Computed values

| Crystal | Space group | Case | Functional | Remark | Result | measured |
|---|---|---|---|---|---|---|
| Al4Sb3P | P-43m, No. 215 | +1% [111] uniaxial strain | WC | - | hole eff. mass (directional harmonic avg.) 0.190 mₑ; E(ε) − E(0) 0.856 meV atom⁻¹; stress along the uniaxial loading direction (positive for tension) 1.001 GPa | - |
| Cs4WSeO6 | P3, No. 143 | - | DFT (PBE) | - | hole eff. mass (directional harmonic avg.) 1.866 mₑ | - |
| Cs2Ge2Cl3Br3 | Cm, No. 8 | at 0.5 gigapascals | DFT (PBE) | - | hole eff. mass (directional harmonic avg.) 0.136 mₑ | - |
| 24R-SiC | R3m | -1.5% biaxial strain in the (0001) plane, other dimensions held | GFN1-xTB (tight binding) | - | hole eff. mass (directional harmonic avg.) 1.066 mₑ | unstrained SiC (6H, P63mc): hole mass = 1 m_e |
| Ga2B3N3P2 | Cm | at 5 GPa | DFT (PBEsol) | - | hole eff. mass (directional harmonic avg.) 0.368 mₑ | - |
| Ba2TiPbO6 | Amm2 | - | DFT (PBE) | - | hole eff. mass (directional harmonic avg.) 1.265 mₑ | - |
| orthorhombic Ba2SiO4 | Pnma | at 1.5 GPa | r2SCAN+D3(BJ) | doubtful | hole eff. mass (directional harmonic avg.) 2.849 mₑ | - |
| InGaS3 | C2/m | +1% biaxial strain in the (100) plane | DFT (PBE) | doubtful | hole eff. mass (directional harmonic avg.) 1.184 mₑ | - |